formula	space group	case	functional	remark	result
cubic Zn3MgSe4	No. 215	Mo substituting for Mg (MoMg), ordered alloy, at the chemical-potential limit that minimizes the defect formation energy, μ_Mo = 0 eV and μ_Mg = -1.83 eV referenced to the elements	r2SCAN with HSE06 band edges	not checked against measurements	formation energy with Fermi level at valence band top (charge +2) -0.23 eV; formation energy with Fermi level at valence band top (charge +1) 0.96 eV; formation energy with Fermi level at valence band top (charge 0) 2.75 eV; formation energy with Fermi level at valence band top (charge -1) 5.32 eV; formation energy with Fermi level in mid gap 2.28 eV
cubic Al3InAs4	No. 215	Ca substituting for Al (CaAl), ordered alloy, at the chemical-potential limit that minimizes the defect formation energy, μ_Ca = -2.56 eV and μ_Al = -1.21 eV referenced to the elements	r2SCAN with HSE06 band edges + a polaron self-interaction correction	not converged with the cell's size; not checked against measurements	formation energy with Fermi level at valence band top (charge 0) 2.15 eV
MgZn7Se8	F-43m	Bi on Zn's site, an ordered alloy, on the 4b site with 4 Se neighbours at a mean 2.47 Å, in the growth that favours it most, with chemical potentials relative to the elements of 0 eV for Bi and -0.99 eV for Zn	r2SCAN with HSE06 band edges + a polaron self-interaction correction	not checked against measurements	formation energy with Fermi level at valence band top (charge 0) 1.85 eV
rhombohedral YOF	No. 166	Ag substituting for Y (AgY), dopant-favourable growth limit, (Δμ_Ag, Δμ_Y) = (0, -8.27) eV with respect to the elements	r2SCAN with HSE06 band edges	a lower state may be missing; an unsure finite-size correction; not checked against measurements	formation energy with Fermi level at valence band top (charge -4) 20.45 eV
luzonite AlGa3As4	-	interstitial Cu (Cu_i), ordered phase of the alloy, optimal growth conditions for incorporation, Cu chemical potential 0 eV relative to its elemental reference	r2SCAN with HSE06 band edges	a lower state may be missing; the guest may have taken a host atom's site; not checked against measurements	formation energy with Fermi level at valence band top (charge -1) 3.74 eV
cubic Al4Sb3As	No. 215	interstitial W (W_i), ordered phase of the alloy, optimal growth conditions for incorporation, W chemical potential 0 eV relative to its elemental reference	r2SCAN+rVV10 with HSE06 band edges	a lower state may be missing; an unsure finite-size correction; not checked against measurements	formation energy with Fermi level at valence band top (charge +3) 2.73 eV
cubic Al3InP4	No. 215	Ge substituting for In (GeIn), ordered alloy, at the chemical-potential limit that minimizes the defect formation energy, μ_Ge = 0 eV and μ_In = -0.71 eV referenced to the elements	r2SCAN with HSE06 band edges	not checked against measurements	formation energy with Fermi level at valence band top (charge +1) -1.24 eV; formation energy with Fermi level at valence band top (charge -1) 3.36 eV; formation energy with Fermi level in mid gap -0.04 eV
bixbyite Sc2O3	-	Br substituting for O (BrO), dopant-favourable growth limit, (Δμ_Br, Δμ_O) = (-2.74, -6.43) eV with respect to the elements	r2SCAN with HSE06 band edges	not checked against measurements	formation energy with Fermi level at valence band top (charge +3) -2.27 eV; formation energy with Fermi level at valence band top (charge +2) -1.91 eV; formation energy with Fermi level at valence band top (charge +1) -1.23 eV; formation energy with Fermi level at valence band top (charge 0) 3.59 eV; formation energy with Fermi level at valence band top (charge -1) 8.76 eV; formation energy with Fermi level in mid gap 1.61 eV
bixbyite La2O3	-	interstitial K (K_i), under the most favourable growth conditions for the dopant, Δμ_K = 0 eV relative to the elemental phase	r2SCAN with HSE06 band edges	a lower state may be missing; not checked against measurements	formation energy with Fermi level at valence band top (charge +1) -1.33 eV; formation energy with Fermi level in mid gap 1.13 eV
rhombohedral NbLiO3	No. 161	Rh substituting for Li (RhLi), dopant-favourable growth limit, (Δμ_Rh, Δμ_Li) = (0, -3.02) eV with respect to the elements	r2SCAN with HSE06 band edges	an unsure finite-size correction; not checked against measurements	formation energy with Fermi level at valence band top (charge +5) -9.63 eV
cubic SrTiO3	Pm-3m	Ce on Ti's site, in the growth that favours it most, with chemical potentials relative to the elements of -4.6 eV for Ce and -4.5 eV for Ti	r2SCAN with HSE06 band edges	not checked against measurements	formation energy with Fermi level at valence band top (charge 0) 1.91 eV; formation energy with Fermi level in mid gap 1.91 eV
orthorhombic Sb2Se3	-	Sn substituting for Se (SnSe), at the 4c position, 3 × Sb at ⟨d⟩ = 2.87 Å, Δμ = 0 for every species exchanged, relative to its elemental phase	HSE06	a lower state may be missing; not checked against measurements	formation energy with Fermi level at valence band top (charge -2) 3.63 eV
ZnSe	-	Te substituting for Se (TeSe), dopant-favourable growth limit, (Δμ_Te, Δμ_Se) = (0, -0.56) eV with respect to the elements	r2SCAN with HSE06 band edges	not checked against measurements	formation energy with Fermi level at valence band top (charge 0) 0.19 eV; formation energy with Fermi level in mid gap 0.19 eV
triclinic Ge4Se3S	No. 2	Cd substituting for Ge (CdGe), an ordered alloy, on the 2i site with 1 S + 2 Se neighbours at a mean 2.53 Å, with chemical potentials relative to the elements of 0 eV for Cd and 0 eV for Ge	r2SCAN+rVV10 with HSE06 band edges	not checked against measurements	formation energy with Fermi level at valence band top (charge 0) -0.44 eV; formation energy with Fermi level in mid gap -0.44 eV
cubic CdMg3Te4	No. 215	Re substituting for Mg (ReMg), ordered alloy, at the chemical-potential limit that minimizes the defect formation energy, μ_Re = 0 eV and μ_Mg = -1.81 eV referenced to the elements	r2SCAN+rVV10 with HSE06 band edges	an unsure finite-size correction; not checked against measurements	formation energy with Fermi level at valence band top (charge +3) 1.86 eV
β-Ga2O3	-	interstitial C (C_i), μi = μi(pure element) for every species	HSE06	a lower state may be missing; not checked against measurements	formation energy with Fermi level at valence band top (charge -2) 12.85 eV